H_i in amorphous InGaZnO4 generated with a cooling rate of 3 K/ps, 168-atom sample no. 4, Fermi level at the conduction band minimum, against ½H2
functional: HISS
remark: a learned potential made the glass; not checked against measurements
min. E_f over sites (charge state +1): -0.57 eV
minimum formation energy across sites in the -1 charge state, excluding non-hydride configurations at -1: 0.50 eV
energy of formation at the most favourable site as a hydroxyl group with two neighbouring trapped electrons (charge -1): 0.30 eV